rev-vdW-DF2 with spin-orbit coupling gives a WS₂/MoS₂/WS₂ trilayer with AbA CaC AbA stacking (stacking listed bottom to top, anions in uppercase, layers strained to a common in-plane lattice constant) (remark: not checked against measurements) a contribution of layer 2 from the bottom to the conduction band minimum of 70 % and a contribution of layer 3 from the bottom to the conduction band minimum of 15 %.

HSE06 on r2SCAN+rVV10 geometries gives 3L MoSe₂/WSe₂/WSe₂ (bottom → top, AbA CaC AbA) (stacking listed bottom to top, anions in uppercase, layers strained to a common in-plane lattice constant) (remark: not checked against measurements) a contribution of layer 2 from the bottom to the conduction band minimum of 0.00 % and a contribution of layer 3 from the bottom to the conduction band minimum of 0.00 %.

HSE06 on r2SCAN+rVV10 geometries gives 3L GaS (AbbA BccB CaaC) (bottom-up stacking notation, uppercase anions) (remark: not checked against measurements) a contribution of layer 2 from the bottom to the conduction band minimum of 52 % and a contribution of layer 3 from the bottom to the conduction band minimum of 25 %.